Computed values

| formula | system | theory | remark | site-to-site standard deviation of the initial-state indium 1s core-level shift [eV] | min. In 1s ΔEB (initial state, vs. mean) [eV] | max. initial-state In 1s BE shift (vs. the mean of these In atoms) [eV] |
|---|---|---|---|---|---|---|
| amorphous oxide of In and Ga in the atomic ratio 3:1 | 54 In atoms, pristine, quenched model 8 | DFT-r2SCAN | not checked against measurements; a learned potential made the glass | 0.26 | -0.64 | 0.69 |